Compound	Symmetry	System	Functional	Remark	Result
an isolated pair of neutral Cr and In atoms	-	lowest electronic state found, classical scattering by the repulsive part of the potential, by centre-of-mass energy	scalar-relativistic MP2	not checked against measurements; less sure, as one determinant describes the pair poorly	momentum-transfer cross section at 100 eV 4.48 Å²; momentum-transfer cross section at 300 eV 2.67 Å²; momentum-transfer cross section at 1000 eV 1.42 Å²; momentum-transfer cross section at 3000 eV 0.751 Å²
α-cristobalite SiO2(101) with 4.9 F per nm²	-	recoil ejection of O from the surface, kick 25° from the outward normal at a random open azimuth to the O atom, which has 2 O-Si bonds to the surface and lies 1.42 Å below the highest atom, 1.63 nm² cell at 0 K, one trajectory after a recoil of 14.03 eV	r²SCAN molecular dynamics	-	surface-normal KE of O (t = 5.02 fs) 9.58 eV; surface-normal KE of O (t = 10.07 fs) 6.28 eV; surface-normal KE of O (t = 16.63 fs) 3.55 eV; surface-normal KE of O (t = 24.85 fs) 2.54 eV; surface-normal KE of O (t = 34.47 fs) 1.87 eV; surface-normal KE of O (t = 45.4 fs) 1.50 eV
Ti-doped antipolar orthorhombic Pbca Hf₀.₅Zr₀.₅O₂ with 6.25% of the cation sites occupied by Ti	-	epitaxial constraint: polar phase (001), biaxial strain -3%, orientation of lowest energy for this phase, 1 SQS, Hf₁₅Zr₁₅Ti₂O₆₄	r²SCAN+rVV10	-	effective number of nearest neighbors of Ti 6.4; mean interatomic distance from Ti to its bonded neighbors 2.038 Å; effective number of nearest neighbors of Hf 6.8; mean interatomic distance from Hf to its bonded neighbors 2.127 Å; effective number of nearest neighbors of Zr 6.8; mean interatomic distance from Zr to its bonded neighbors 2.139 Å
Mo/N-terminated β-Mo₂N(001) with adsorbed Mo(NH₂)(HI)I	-	-	rev-vdW-DF2	some starts fell apart, so it may be short-lived	N–H bond length in the adsorbate 1.03 Å
amorphous InGaZnO4 of low density (5.53 g/cm³)	-	Ga atom (bonded to 4 O; 3.37 Å from the defect) at interstitial H (charge -1; as a hydroxyl; nearest metals Ga at 2.4 Å, Zn at 2.5 Å, In at 3.1 Å, Ga at 3.4 Å and Zn at 3.6 Å)	HSE06 on r²SCAN geometries	such values missed their lab check; a learned potential made the glass; metals trap two of the electrons, and in HSE06 such forms are almost never as stable as charge +1; includes a lasting rearrangement of the glass	NQCC C_Q for Ga-71 16.3 MHz
gaseous Ge(CF3)⁺	-	singlet, rearranged, cation of: (trifluoromethyl)germanium	ωB97X-D3(BJ)	-	ZPE 0.321 eV; lowest normal-mode frequency (harmonic) 36 1/cm; maximum harmonic vibrational wavenumber 1423 1/cm
the gas-phase dissociative electron attachment e⁻ + TaCl5(CO) → TaCl5⁻ + CO	-	-	PBE0-D3(BJ)//ωB97X-D3(BJ)	not checked against measurements	0 K thermochemical threshold energy -2.04 eV
amorphous In-Zn-O with In:Zn = 5:1	-	O atom (neighbours In at 2.05 Å (which has 4 O), In at 2.07 Å (5 O), In at 2.11 Å (5 O); 2.75 Å from the defect) at an O vacancy (charge 0; the missing O was bonded to 3 In; nearest metals In at 1.9 Å, In at 2.5 Å, In at 2.5 Å, In at 3.1 Å and In at 3.3 Å)	LAK on r²SCAN geometries	such values missed their lab check; a learned potential made the glass; it may ionize in a larger cell	electric quadrupole coupling constant C_Q of the O-17 nucleus 4.43 MHz; quadrupole asymmetry parameter η 0.14
a-InGaZnO (In:Ga:Zn = 1:3:2)	-	Ga atom (with a share of the trapped electrons; neighbours O at 1.92, 1.93 and 1.99 Å; nearest metal Zn at 2.52 Å; 1.44 Å from the defect) at an O vacancy (charge 0; the missing O was bonded to 1 In, 1 Ga and 1 Zn; nearest metals Ga at 1.4 Å, Zn at 1.6 Å, In at 2.4 Å, Ga at 3.1 Å and In at 3.4 Å)	LAK on r²SCAN geometries	such values missed their lab check; a learned potential made the glass; the sign means little, as η is near 1	NQCC C_Q for Ga-71 -17.1 MHz; quadrupole asymmetry parameter η 0.83
β-Si3N4	P63/m	As on N's site, charge -3, spin 1/2, on the N site with 3 Si at a mean 1.74 Å, about C1 symmetry	DD-PBE0 on HSE06 geometries	this charge is never the stable one	total spin population on the As atoms 0.24 electrons; total spin population on the N atoms 0.26 electrons; total spin population on the Si atoms 0.49 electrons
4H-SiC	P6₃mc, #186	complex of substitutional F on the C site and a Si vacancy, 4H polytype, charge -2, spin 1/2, on the hexagonal site of Si and the quasi-cubic site of C, about C1 symmetry, nucleus: C with 3 Si at 1.78 to 1.79 Å, 3.35 Å from the atom with the most spin	r²SCAN on HSE06 geometries	in a test radical the isotropic part was over 25% off the all-electron value	A_iso(¹³C) 25.9 MHz; dipolar ¹³C hyperfine coupling constant T (A∥ = a_iso + 2T) 6.50 MHz
gas-phase negative ion formation via e⁻ + IrO₂F → IrOF⁻ + O	-	-	CCSD(T)//ωB97X-D3(BJ)	not checked against measurements; a large triples correction	0 K thermochemical threshold energy 1.90 eV